{"compound": "amorphous InGaZnO_x (In/Ga/Zn molar ratio 3/2/1)", "system": "O atom (bonded to 2 In and 1 Ga; 3.97 Å from the defect) at an O vacancy (charge 0; the missing O was bonded to 1 In, 1 Ga and 1 Zn; nearest metals In at 1.8 Å, Ga at 2.5 Å, Zn at 2.6 Å, Zn at 2.7 Å and In at 3.3 Å)", "method": "r2SCAN meta-GGA", "remark": "not checked against measurements; a learned potential made the glass; it may ionize in a larger cell; with the core hole its sign may differ", "O 1s binding energy shift without final-state effects, relative to the O average in the defect-free film [eV]": -0.46, "defect-induced initial-state shift in the O 1s binding energy of the same atom [eV]": 0.06}
{"compound": "amorphous InGaZnO_x (In/Ga/Zn molar ratio 2/3/1)", "system": "O atom (bonded to 1 In and 2 Zn; 3.09 Å from the defect) at an O vacancy (charge +2; the missing O was bonded to 2 In and 2 Ga; nearest metals Ga at 2.4 Å, In at 2.5 Å, Ga at 2.6 Å, In at 2.9 Å and In at 3.6 Å)", "method": "r2SCAN meta-GGA", "remark": "not checked against measurements; a learned potential made the glass; without the cell's charged background, about 0.2 eV higher per unit of positive charge; with the core hole its sign may differ", "O 1s binding energy shift without final-state effects, relative to the O average in the defect-free film [eV]": -0.30, "defect-induced initial-state shift in the O 1s binding energy of the same atom [eV]": 0.51}